DFT results

4H-carborundum (space group P6₃mc), C–C defect pair (C_Si–C_Si), 4H polytype, charge +1, spin 1/2, on the quasi-cubic site of Si and the quasi-cubic site of Si, about C1 symmetry, nucleus: Si with 4 C at 1.87 to 1.90 Å, 1.9 Å from the atom with the most spin
functional: PBEsol on HSE06 geometries
remark: the isotropic part lacks core polarization
isotropic ²⁹Si hyperfine coupling a: 25.3 MHz
axial ²⁹Si hyperfine coupling b (A∥ = a + 2b): 0.42 MHz

diamond cubic elemental silicon (space group Fd3̄m), Co interstitial (Coᵢ), charge 0, spin 1/2, about D3d symmetry, nucleus: Si with 4 Si at 2.35 to 2.36 Å, 7.05 Å from the atom with the most spin, mean of 12 alike
functional: r2SCAN on HSE06 geometries
remark: not HSE06's ground state; the isotropic part lacks core polarization
isotropic ²⁹Si hyperfine coupling a: 1.19 MHz
axial ²⁹Si hyperfine coupling b (A∥ = a + 2b): -0.15 MHz